| crystal | symmetry | functional | density of states within about 0.4 eV of the Fermi level [states/eV per atom] |
|---|---|---|---|
| Lu2Ba3O7 | I4/mmm, No. 139 | r2SCAN | 0.870 |